Computed values

DFT-PBE gives InGaBi2 [P-4m2] (remark: doubtful) a N(E) within ~0.2 eV of E<sub>F</sub> of 0.128 states/eV per atom. DFT-r2SCAN gives rhombohedral In<sub>2</sub>NAs [R3m] a N(E) within ~0.2 eV of E<sub>F</sub> of 0.109 states/eV per atom. DFT-r2SCAN predicts that tetragonal NbTiCSi [P4/mmm] (pressure: 4.5 GPa) has a N(E) within ~0.2 eV of E<sub>F</sub> of 0.416 states/eV per atom and a mean magnitude of the group velocity on the Fermi surface of 5.309 10⁵ m/s. DFT-PBEsol gives cubic MoAg<sub>6</sub> [Fm-3m] (ε_[111] = -1%, uniaxial) a N(E) within ~0.2 eV of E<sub>F</sub> of 0.501 states/eV per atom, a spin polarization near the Fermi level of -5.73 %, a largest local spin magnetic moment μ<sub>spin</sub> of 2.314 Bohr magnetons, a strain energy of 0.431 meV per atom and an axial stress under uniaxial loading (tensile positive) of -0.739 GPa. PW91 predicts that rhombohedral Si<sub>5</sub>C<sub>4</sub>Ge [R3m] has a N(E) within ~0.2 eV of E<sub>F</sub> of 0.186 states/eV per atom. DFT (LDA) predicts that fcc Mo has a N(E) within ~0.2 eV of E<sub>F</sub> of 1.202 states/eV per atom and a mean magnitude of the group velocity on the Fermi surface of 5.730 10⁵ m/s. DFT-PBE predicts that monoclinic TaNbAsP [Cm] (under biaxial strain of -2.25% in the (010) plane, other dimensions fixed) has a N(E) within ~0.2 eV of E<sub>F</sub> of 0.151 states/eV per atom, a strain energy of 22.54 meV per atom and a ⟨σ<sub>∥</sub>⟩ (tension positive) of -9.820 GPa. DFT-r2SCAN gives tetragonal CaOsO<sub>2</sub>Se [P4/mmm] (pressure: 9 GPa) (remark: doubtful) a N(E) within ~0.2 eV of E<sub>F</sub> of 0.424 states/eV per atom.